DFT results

compound & space group & system & method & result \\
\hline
ZrAgIn$_2$ & P4/mmm & - & HSE & volume 20.8 Å^3/atom \\
ZrFe$_4$Ge$_2$ & P4$_2$/mnm & - & r²SCAN & magnetization M 1.40 μB per atom \\
La$_8$Sb$_5$Te & I-4 & neutral lanthanum vacancy (VLa) (site 1 of 2), calculated in a cell of 28 atoms & GGA-PBEsol & DOS within ~0.4 eV of E$_F$ 0.879 states/eV per atom \\
(10-10)-oriented BaCu$_2$Al surface & P6$_3$/mmc & film thickness 11.1 Å & optPBE-vdW & WF 3.09 eV \\